Computed values

| Formula | System | Functional | Remark | Energy of the electron-impact ionisation cross-section maximum [eV] |
|---|---|---|---|---|
| gaseous SiH2(OH)2 | name: dihydroxysilane | binary-encounter-Bethe (BEB) theory on G0W0 levels//ωB97X-D3(BJ) | not checked against measurements | 84 |
| gaseous AlH(CF3) | name: hydrido(trifluoromethyl)aluminium | binary-encounter-Bethe (BEB) theory on G0W0 levels//ωB97X-D3(BJ) | not checked against measurements | 91 |
| gaseous CHF3 | name: trifluoromethane | binary-encounter-Bethe (BEB) theory on G0W0 levels//ωB97X-D3(BJ) | not checked against measurements | 118 |
| gaseous AsH(OiPr)2 | name: diisopropoxyarsine | binary-encounter-Bethe (BEB) theory on G0W0 levels//ωB97X-D3(BJ) | not checked against measurements | 76 |
| gaseous H2O | name: water | binary-encounter-Bethe (BEB) theory on G0W0 levels//ωB97X-D3(BJ) | not checked against measurements | 94 |
| gaseous BiMe2 | name: dimethylbismuth | binary-encounter-Bethe (BEB) theory on G0W0 levels//ωB97X-D3(BJ) | not checked against measurements | 60 |
| gaseous AlMe(O2CH) | name: (formato)(methyl)aluminium | binary-encounter-Bethe (BEB) theory on G0W0 levels//ωB97X-D3(BJ) | not checked against measurements | 76 |
| gaseous SeOF4 | name: tetrafluorooxoselenium | binary-encounter-Bethe (BEB) theory on G0W0 levels//ωB97X-D3(BJ) | not checked against measurements | 114 |
| gaseous InBr3(thf) | name: tribromo(tetrahydrofuran)indium | binary-encounter-Bethe (BEB) theory on G0W0 levels//ωB97X-D3(BJ) | not checked against measurements | 70 |
| gaseous TeOF | name: fluorooxotellurium | binary-encounter-Bethe (BEB) theory on G0W0 levels//ωB97X-D3(BJ) | not checked against measurements | 84 |
| gaseous PCl2(OEt) | name: dichloro(ethoxy)phosphine | binary-encounter-Bethe (BEB) theory on G0W0 levels//ωB97X-D3(BJ) | not checked against measurements | 73 |
| gaseous SbF2Cl | name: chlorodifluoroantimony | binary-encounter-Bethe (BEB) theory on G0W0 levels//ωB97X-D3(BJ) | not checked against measurements | 84 |